DFT results

According to RPBE + defect scattering theory, Ti_Ru in cubic ruthenium monosilicide (Pm-3m) (remark: not checked against measurements; it's magnetic in only some functionals) has a Δρ0/c in the dilute limit of 40.1 μΩ cm per at.%. At the LAK on r2SCAN geometries level, an O atom (neighbours Zn at 1.86 Å (which has 3 O), Ga at 1.87 Å (4 O), In at 2.27 Å (6 O); 3.2 Å from the defect) at an O vacancy (charge +1; the missing O was bonded to 1 In, 1 Ga and 2 Zn; nearest metals In at 1.8 Å, Zn at 2.4 Å, Zn at 2.4 Å, Ga at 2.7 Å and Zn at 3.4 Å) in amorphous oxide with a metal composition of In:Ga:Zn = 1:1:2 (remark: a learned potential made the glass; this form is never the stable one in HSE06) shows an integrated s spin density within the atom's PAW sphere of 0.002 electrons and a p-orbital spin population in the atom's PAW sphere of 0.058 electrons. At the HSE06//r2SCAN+rVV10 level, the reaction OH(surface) + HCl(g) → Cl(surface) + H2O(g) on OH-terminated a-SiO2 (rearranged) after substitution of Cl for 0.7 OH per nm² (1.45 nm² supercell) (remark: not checked against measurements; one patch of a glass that a learned potential made) shows an average ΔE of reaction over the coverage range from zero to the present coverage of 0.19 eV. According to PBEsol + non-self-consistent spin-orbit coupling on rescaled r2SCAN geometries, a self-supporting film (orientation (001), thickness 1.77 nm) of tetragonal niobium arsenide (I4_1md) (12 atomic planes, different top and bottom terminations (top: Nb), ordered array of 8.3 F adatoms per nm² on the upper surface, at 300 K, current flow in the poorer-conducting in-plane ⟨100⟩ direction) (remark: not checked against measurements) has a ballistic conductance per unit width at E − EF = -0.2 eV of 6.82 G₀/nm, a ballistic conductance per unit width at E − EF = -0.1 eV of 5.80 G₀/nm, a ballistic conductance per unit width at E − EF = +0.1 eV of 3.93 G₀/nm and a ballistic conductance per unit width at E − EF = +0.2 eV of 3.56 G₀/nm. At the r2SCAN+rVV10 level, the reaction Si-N + H2 → Si-H + H-N of one molecule with one Si-N bond in a-SiBCN (8 at.% H, Si28B24N54C8H10 supercell) (avg. over 3 typical bond sites) (remark: barely checked against measurements; the glass is a bond-switching model; this glass's gap and easiest reactions may be those of defects; probably about 0.2 eV too low, to judge by coupled cluster on molecules; many such bonds gave no path; at some sites the attacked bond doesn't fully break) shows a barrier height ΔE‡ relative to the infinitely separated molecule and glass of 2.63 eV and a barrier height from the molecule's lowest-energy configuration adjacent to the bond of 2.43 eV. At the optB88-vdW//rev-vdW-DF2 level, F adatom on Mo(110) precovered with 8.9 C atoms per nm² (supercell area of 1.12 nm²) (remark: the same calculation in rev-vdW-DF2 missed its lab check on clean surfaces; the surface itself rearranges; the layer rearranges into a lower form than its reference; the layer has a lower arrangement that the search missed; may include a further rebuilding of the surface) shows an adsorbate binding energy (negative = attractive) of -5.85 eV and a change in adsorption energy relative to the clean surface (positive = weaker binding) of -0.68 eV. At the HSE06//r2SCAN+rVV10 level, the reaction H2O(g) → O(surface) + H2(g) on 4H-SiC(0001), with one H on each top Si atom, after adsorbing 12.2 O per nm² (0.98 nm² cell) (remark: r2SCAN+rVV10 missed its lab check on metals; a rebuilt layer, which a real surface needn't reach; on the hexagonally stacked one of this polytype's two terraces) shows an average ΔE of reaction over the coverage range from zero to the present coverage of -1.66 eV. At the DFT-r2SCAN level, an In atom (bonded to 5 O; 2.90 Å from the defect) at an O vacancy holding two H (charge +2; as one H on metal and a hydroxyl; the missing O was bonded to 4 In; nearest metals In at 2.1 Å, In at 2.2 Å, In at 2.3 Å, In at 2.7 Å and In at 3.6 Å) in amorphous oxide with a metal composition of In:Ga:Zn = 4:1:1 (remark: such values missed their lab check, which had only other elements; a learned potential made the glass; includes a lasting rearrangement of the glass; the sign means little, as η is near 1) shows a ¹¹⁵In quadrupolar coupling constant C_Q of 287 MHz and an asymmetry parameter η of the electric field gradient tensor of 0.96. At the r2SCAN ΔSCF on r2SCAN+rVV10 geometries level, a C atom (bonded to 3 H and Si; one of 2 alike) of intact adsorbed SiMe2(NMe2)2 on bare monoclinic-phase ZrO2 (-111) substrate (coverage 0.75 × 10¹⁴ cm⁻²) (remark: its lab check passed, but had no case like this) shows a binding energy Eb of the carbon 1s level with respect to the vacuum level of the surface without adsorbates (calibrated to one measured line) of 289.59 eV. At the B2GP-PLYP-D3(BJ)//ωB97X-D3(BJ) level, the gas-phase dissociative electron attachment e⁻ + SnMe2I → SnMe2⁻ + I (remark: not checked against measurements) shows a thermochemical threshold at 0 K of 1.15 eV. At the harmonic transition-state theory on r2SCAN+rVV10//rev-vdW-DF2 level, SiClF2(ads) → SiClF(ads) + F(ads) on NiSi(111) with mixed Ni/Si termination (remark: the same calculation in rev-vdW-DF2 missed its lab check on barriers) shows a decadic logarithm of the forward rate coefficient in s⁻¹ at 200 °C of 5.9, a decadic logarithm of the forward rate coefficient in s⁻¹ at 300 °C of 7.0, a decadic logarithm of the forward rate coefficient in s⁻¹ at 400 °C of 7.8 and a log10 of the reverse rate coefficient in s⁻¹ per surface site at 300 °C, for unit coverages of the reacting species of 3.3. At the rev-vdW-DF2//PBE0-D3(BJ) level, the gas-phase reaction CH3C(NH)NH2 → CH2C(NH)NH2 + H (remark: not checked against measurements) shows a reaction enthalpy at 298 K of 393.3 kJ mol⁻¹. At the HSE06-D3(BJ)//r2SCAN+rVV10 level, the etch step (*Si)SiF3 + F(g) → *Si• + SiF4(g) (F• breaking the last Si-Si back bond; once the site has reacted with 2 F2) on Si(110) terminated with one F per outermost Si atom (1.25 nm² supercell) (remark: not checked against measurements) shows an energy of reaction between the separated reactants and the separated products of -5.27 eV, an energy of reaction from the isolated reactants to the adsorbed products, without desorption of -5.53 eV and an energy change on desorption of the gaseous product of 0.26 eV. According to rev-vdW-DF2//r2SCAN+rVV10, a slab of GaN(0001) passivated with OH on ¾ of its uppermost Ga atoms and H2O on the remaining ¼, after one-for-one replacement of OH by F to a coverage of 2.9 F/nm² (1.05 nm² supercell) (remark: the polar slab has an unscreened field; the starting surface has a lower form) has a ΔE_vac vs. the unmodified surface (referenced to the potential deep in the slab) of 0.42 eV. According to scalar-relativistic r2SCAN, a two-atom system of uncharged K and Y in free space (for the lowest-energy unrestricted determinant found) has a ⟨S²⟩ at 0.25 Å of 2.03, a ⟨S²⟩ at 0.3 Å of 2.19, a ⟨S²⟩ at 0.35 Å of 2.03, a ⟨S²⟩ at 0.4 Å of 0.00, a ⟨S²⟩ at 0.45 Å of 0.00 and a ⟨S²⟩ at 0.5 Å of 0.00. At the DFT-r2SCAN level, interstitial H in amorphous In-Ga-Zn oxide (In:Ga:Zn = 1:1:4) (charge -1, with H bonded to Zn at 1.64 Å, Zn at 1.78 Å, and 2.49 Å from the nearest O) (remark: a learned potential made the glass; this method's wavenumbers just missed their lab check) shows a highest harmonic vibrational frequency of H of 1508 1/cm and a H Bader charge of -0.43 e.